According to PBEsol on HSE06 geometries, Sr on Hf's site next to Ta on Hf's site in monoclinic HfO2 in P21/c (charge -2, spin 1/2, about C1 symmetry, nucleus: Hf with 7 O at 2.04 to 2.25 Å, 3.54 Å from the atom with the most spin) (remark: hardly checked against measurements for such a metal; the isotropic part lacks core polarization) has an isotropic ¹⁷⁷Hf hyperfine coupling a of 4.82 MHz and an axial ¹⁷⁷Hf hyperfine coupling b (A∥ = a + 2b) of -0.25 MHz.